Calculated properties

When Pd7Cu2Ag3 in Fmmm is calculated with r²SCAN, the states at the Fermi level is 0.51 per eV per atom.

We ran r²SCAN on B1 Nb2 Sb1 in P6<sub>3</sub>/mmc and found that its volume is 16.5 Å³/atom.

When Bi1 Ge1 S5 Sr2 in Cmc2<sub>1</sub> is calculated with r2SCAN+rVV10, the elastic constant (C44) is 21.1 GPa, the elastic constant (C55) is 31.4 GPa and the elastic constant (C66) is 28.0 GPa.

When P1 Rh1 Sc1 in P-62m is calculated with r²SCAN, the interband ε2 (3 eV) is 17 and the interband ε2 (5 eV) is 8.7.

We ran r²SCAN on S1 Sc1 Se1 in P-1 and found that its elastic constant (C24) is -8.1 GPa, its elastic constant (C25) is -0.2 GPa, its elastic constant (C26) is 5.6 GPa, its elastic constant (C34) is 6.3 GPa, its elastic constant (C35) is 19.8 GPa and its elastic constant (C36) is 4.9 GPa.

When Ba3 Sb2 in I-42d is calculated with r2SCAN+rVV10, the electron density of states mass is 0.45 m_e, the effective density of conduction states at 300 K is 7.7e+18 per cm³, the distance to the next conduction band is 0.38 eV, the hole mass is 0.71 m_e, the hole density of states mass is 1.1 m_e and the effective density of valence states at 300 K is 2.8e+19 per cm³.

We ran r²SCAN on Bi3 Cl1 O4 in C2/c and found that its electron mass (at 2° from the normal to the ab plane) is 0.30 m_e, its electron mass (along b) is 0.37 m_e and its electron mass (at 2° from a) is 0.52 m_e.

When C<sub>12</sub>H<sub>10</sub>BiCl<sub>3</sub>N<sub>2</sub> in P-1 is calculated with r2SCAN+rVV10, the mean Bader charge (N) is -1.36 e, the mean Bader charge (H) is 0.09 e, the mean Bader charge (C) is 0.16 e, the mean Bader charge (Bi) is 1.76 e and the mean Bader charge (Cl) is -0.65 e.

When Mg1 Sc2 Zr3 in Cmcm is calculated with r²SCAN, the volume is 23.6 Å³/atom.

When Ni1 Pt1 Y2 in Pmn2<sub>1</sub> is calculated with r²SCAN, the reflectance (450 nm) is 54 %, the reflectance (550 nm) is 56 %, the reflectance (633 nm) is 55 % and the reflectance (650 nm) is 55 %.

When O3 Sc2 in Pna2<sub>1</sub> is calculated with r²SCAN, the formation energy is -3.76 eV/atom. In the lab, O3 Sc2 (Ia-3) shows a formation enthalpy of -455.4 kcal/mol (298 K).

When B1 Mg1 Rh1 in P6<sub>2</sub>22 is calculated with r²SCAN, the mean interband ε2 from 800 to 2500 nm is 24.

We ran r2SCAN+rVV10 on C<sub>8</sub>H<sub>2</sub>Cu<sub>2</sub>O<sub>6</sub> in R-3 and found that its formation energy is -0.52 eV/atom.

When Ba1 Ho2 Te4 in Pnma is calculated with r2SCAN+rVV10, the electrons per atom (filled shells, Ba 5p) is 6.0, the band centre from the valence band top (filled shells, Ba 5p) is -13.34 eV, the electrons per atom (filled shells, Ho 5d) is 1.9, the electrons per atom (filled shells, Te 5s) is 1.7, the band centre from the valence band top (filled shells, Te 5s) is -10.43 eV and the electrons per atom (filled shells, Te 5p) is 4.8.

When Ni2 Rh1 Sc4 in R-3m is calculated with r²SCAN, the nearest neighbours (Sc–Ni) is 2.68 Å and the nearest neighbours (Sc–Rh) is 2.75 Å.

We ran r²SCAN on MnP-type RhSb and found that its reflectance (450 nm) is 44 %, its reflectance (550 nm) is 51 %, its reflectance (633 nm) is 52 % and its reflectance (650 nm) is 52 %.